Calculated properties

| compound | case | theory | remark | result |
|---|---|---|---|---|
| gas-phase reaction W(NMe2)5 → W(NMe2)4 + NMe2 | - | PBE0-D3(BJ) | not checked against measurements | reaction enthalpy for bond cleavage at 298 K 187.2 kJ mol⁻¹; ΔS of reaction at T = 298 K and p = 1 bar 207 J/(mol K) |
| gas-phase reaction Ni(PF3)3 → Ni(PF3)2 + PF3 | - | CCSD(T)//PBE0-D3(BJ) | - | reaction enthalpy for bond cleavage at 298 K 153.6 kJ mol⁻¹ |
| gas-phase reaction Mg(OH)2 → Mg(OH) + OH | - | ωB97M(2)//PBE0-D3(BJ) | not checked against measurements | reaction enthalpy for bond cleavage at 298 K 438.8 kJ mol⁻¹ |
| gas-phase reaction HfF2Cl2 → HfF2Cl + Cl | - | ωB97M(2)//PBE0-D3(BJ) | not checked against measurements | reaction enthalpy for bond cleavage at 298 K 505.9 kJ mol⁻¹ |
| gas-phase reaction AlMe2(OtBu) → AlMe2 + OtBu | - | CCSD(T)//PBE0-D3(BJ) | not checked against measurements | reaction enthalpy for bond cleavage at 298 K 501.2 kJ mol⁻¹ |
| gas-phase reaction ZnH(SiH3) → Zn(SiH3) + H | - | ωB97M(2)//PBE0-D3(BJ) | - | reaction enthalpy for bond cleavage at 298 K 321.5 kJ mol⁻¹ |
| the gas-phase reaction S(NMe2)2 → S(NMe2) + NMe2 | - | ωB97M-V//PBE0-D3(BJ) | not checked against measurements | reaction enthalpy for bond cleavage at 298 K 205.3 kJ mol⁻¹; Gibbs energy change on reaction at 298 K and 1 bar 144 kJ mol⁻¹; Gibbs energy change on reaction at 500 K and 1 bar 104 kJ mol⁻¹; Gibbs energy change on reaction at 700 K and 1 bar 64 kJ mol⁻¹ |
| gas-phase reaction Cr(CO)5(OH2) → Cr(CO)5 + H2O | - | CCSD(T)//PBE0-D3(BJ) | a structure keeps a stray imaginary mode | reaction enthalpy for bond cleavage at 298 K 78.0 kJ mol⁻¹ |
| gas-phase reaction InCl3(py) → InCl3 + pyridine | py: pyridine | CCSD(T)//PBE0-D3(BJ) | - | reaction enthalpy for bond cleavage at 298 K 138.4 kJ mol⁻¹ |
| gas-phase reaction GaCl2(OH) → GaCl2 + OH | - | ωB97M-V//PBE0-D3(BJ) | not checked against measurements | reaction enthalpy for bond cleavage at 298 K 410.5 kJ mol⁻¹; Gibbs energy change on reaction at 298 K and 1 bar 365 kJ mol⁻¹; Gibbs energy change on reaction at 500 K and 1 bar 335 kJ mol⁻¹; Gibbs energy change on reaction at 700 K and 1 bar 305 kJ mol⁻¹ |
| gas-phase reaction TiH4 → TiH3 + H | - | ωB97M-V//PBE0-D3(BJ) | not checked against measurements | reaction enthalpy for bond cleavage at 298 K 224.4 kJ mol⁻¹; Gibbs energy change on reaction at 298 K and 1 bar 187 kJ mol⁻¹; Gibbs energy change on reaction at 500 K and 1 bar 162 kJ mol⁻¹; Gibbs energy change on reaction at 700 K and 1 bar 136 kJ mol⁻¹ |
| gas-phase reaction SnCl(OH)3 → SnCl(OH)2 + OH | - | ωB97M(2)//PBE0-D3(BJ) | not checked against measurements | reaction enthalpy for bond cleavage at 298 K 371.0 kJ mol⁻¹ |